When Na2TaNbO6 (C2) is calculated with PBE, the average Na-site bond length (4 nearest neighbors) is 2.355 angstrom.